When a Ta atom (in C8H24N4Ta; bonded to 4 N, and to Ge of the surface) of the adsorbed product of the step Ge-H* + Ta(NMe2)5 → Ge-Ta(NMe2)4* + HNMe2 on Ge(100)-(2×1), with one H on each dimer atom (coverage 0.78 per nm²) is calculated with HSE06 ΔSCF on r2SCAN+rVV10 geometries (remark: not checked against measurements; the product may have lower forms; less sure, as electrons probably drifted into a level that the hole pulls down; less sure for a transition metal in a compound), the core-level Ta 4f7/2 binding-energy shift (relative to Ta bonded to 5 N in gaseous Ta(NMe2)5) is 0.35 eV.

We ran RPBE ΔSCF on r2SCAN+rVV10 geometries on a surface Ta atom (bonded to 5 N, and to Si of the adsorbate; 0.5 Å below the adsorbate-free surface's top heavy atom) beside intact adsorbed SiF4 on clean cubic TaN(100) in a distorted geometry (at a coverage of 0.65/nm²) (remark: its lab check passed, but had no case like this; the thin slab distorts; the surface is metastable, as it has a lower form; partly dissociated, with a bond stretched by over 18%; the slab is probably too thin, so it may be 0.4 eV off) and found that its core-level Ta 4f7/2 binding-energy shift (relative to the substrate's own line) is -0.32 eV.